GaPd₃Sr₄ (#25) by r²SCAN => partial DOS of Sr 4d states at EF per eV and Sr atom 0.31, partial DOS of Pd 4d states at EF per eV and Pd atom 0.11, partial DOS of Ga 4s states at EF per eV and Ga atom 0.025, partial DOS of Ga 4p states at EF per eV and Ga atom 0.73
In₂GeS (#122) by r2SCAN+rVV10 => EFG tensor eigenvalue Vzz for In -22.5 ×10²¹ V/m², In-site field-gradient asymmetry parameter 0.37, In NQCC (absolute value) 421 MHz, highest nuclear quadrupole resonance frequency of indium 69.3 MHz, EFG tensor eigenvalue Vzz for Ge -0.71 ×10²¹ V/m², Ge-site field-gradient asymmetry parameter 0.00